Formula, Case, Method, Remark, Fermi-level density of states of cation layer 1 [per eV per cation], Fermi-level density of states of cation layer 2 [per eV per cation], Fermi-level density of states of cation layer 3 [per eV per cation], Fermi-level density of states of cation layer 4 [per eV per cation], Fermi-level density of states of cation layer 5 [per eV per cation], Fermi-level density of states of cation layer 6 [per eV per cation]
shorted metal-ferroelectric-metal structure of Pca2_1 Hf₀.₅Zr₀.₅O₂(001) with O-terminated RuO₂(100) as top and bottom electrodes, "8 cation planes thick, ordered alloy, rutile RuO2 strained to fit the film, abrupt single-domain model, polarization counted from cubic fluorite, with 1/2 O removed and 1/2 F added for each outermost cation at its top interface, polarized away from the top interface, planes counted from the interface that the polarization points away from", r²SCAN+rVV10, not checked against measurements, 0.029, 0.0013, 0.00013, 1e-05, 1.3e-05, 0.00016
a shorted capacitor of polar (Pca21) Hf0.5Zr0.5O2 (111) between Ir(111) electrodes, "6 cation planes thick, ordered alloy, fcc Ir strained to fit the film, abrupt single-domain model, polarization counted from cubic fluorite, with 1/2 H added for each outermost cation at its top interface, polarized toward the top interface, planes counted from the interface that the polarization points away from", r²SCAN+rVV10, not checked against measurements, 0.050, 0.0028, 0.00018, 0.00014, 0.0033, 0.054
a shorted capacitor of polar (Pca21) ZrO2 (111) between Ru(0001) electrodes, "6 cation planes thick, hcp Ru strained to fit the film, abrupt single-domain model, polarization counted from cubic fluorite, with 1/2 F added for each outermost cation at its top interface, polarized toward the top interface, planes counted from the interface that the polarization points away from", r²SCAN+rVV10, not checked against measurements; the film became distorted at an interface, 0.085, 0.0045, 0.00023, 0.00015, 0.0026, 0.064
"Ag/o-Hf₀.₅Zr₀.₅O₂/Ag stack in short circuit ((001)-oriented Pca2_1 film, (110)-oriented metal)", "fcc silver strained onto a cation-ordered film of 8 cation planes, sharp-interface monodomain model, polarization relative to the cubic CaF₂-type structure, first plane at the tail of the polarization vector", r²SCAN+rVV10, not checked against measurements; the electrode is strained by up to 6.8%; an electrode reconstructed, 0.0026, 0.00018, 1.5e-05, 2e-06, 1.2e-05, 0.00017
a shorted capacitor of polar (Pca21) ZrO2 (001) between W(110) electrodes, "8 cation planes thick, bcc W strained to fit the film, abrupt single-domain model, polarization counted from cubic fluorite, with 1/2 H added for each outermost cation at its top interface, polarized toward the top interface, planes counted from the interface that the polarization points away from", r²SCAN+rVV10, not checked against measurements, 0.093, 0.0055, 0.00026, 2.1e-05, 4.5e-05, 0.00047
"Ta/o-Hf₀.₅Zr₀.₅O₂/Ta stack in short circuit ((001)-oriented Pca2_1 film, (110)-oriented metal)", "8 cation planes thick, ordered alloy, bcc Ta strained to fit the film, abrupt single-domain model, polarization counted from cubic fluorite, polarized from bottom to top, with one O moved from the film's outermost layer into the electrode at the top interface, one per 79 Å², neutral cell, planes counted from the interface that the polarization points away from", r²SCAN+rVV10, not checked against measurements, 0.14, 0.0091, 0.00057, 5.7e-05, 0.00010, 0.0013
"tetragonal P4mm PbTiO₃ (001) grown on a SrO-terminated SrRuO₃(001) bottom electrode and capped with an Al(001) top electrode, in short circuit", "17-cation-plane film with TiO₂ terminations, cubic-perovskite SrRuO₃ and fcc Al matched to the film in-plane lattice, sharp interfaces, single domain, P pointing toward the bottom interface, planes counted from the top", r²SCAN+rVV10, not checked against measurements; an electrode reconstructed, 0.42, 0.0078, 0.38, 0.0032, 0.27, 0.0025
t-PbZr₀.₅Ti₀.₅O₃(001) (space group P4mm) between VN(001) electrodes in short circuit, "17 cation planes thick, ending in (Zr,Ti)O2, ordered alloy, rock-salt VN strained to fit the film, abrupt single-domain model, planes counted from the interface that the polarization points away from", r²SCAN+rVV10, not checked against measurements, 0.037, 0.0019, 0.00055, 4.7e-05, 1.7e-05, 7.2e-06
tetragonal P4mm PbZr₀.₅Ti₀.₅O₃(001) ferroelectric capacitor with V(001) electrodes under short-circuit boundary conditions, "16 cation planes thick, ending in (Zr,Ti)O2 below and PbO above, ordered alloy, bcc V strained to fit the film, single domain, polarized toward the top interface, planes counted from the interface that the polarization points away from", r²SCAN+rVV10, not checked against measurements; the electrode is strained by up to 5.3%, 0.11, 0.0031, 0.0048, 0.00011, 0.00018, 4.9e-06
wurtzite AlN(0001) thin film sandwiched between WSi₂(110) electrodes under short-circuit conditions, "8 cation planes thick, tetragonal WSi2 strained to fit the film, abrupt single-domain model, polarized from bottom to top, with one N vacancy in the outermost layer at the bottom interface, one per 75 Å², neutral cell, planes counted from the interface that the polarization points away from", r²SCAN+rVV10, not checked against measurements; an electrode reconstructed, 0.0090, 0.00054, 5.7e-05, 9.9e-06, 3.2e-05, 0.00044